When the ligand transfer F* + HI → I* + HF, which hands I to a top Ga atom (originally bonded to 3 F and 2 O) on fluorinated β-Ga2O3(010), with 11.6 F per nm² (1.37 nm² cell) is calculated with rev-vdW-DF2//r2SCAN+rVV10 (remark: r2SCAN+rVV10 missed its lab check on barriers; a higher saddle may lie on the way; the saddle covers only a later part of the step; the saddle may be that of another motion; the surface is metastable, as it has a lower form), the barrier height measured from the initial state of the reaction path is 0.11 eV and the transition state energy with respect to the separated reactants is -0.70 eV.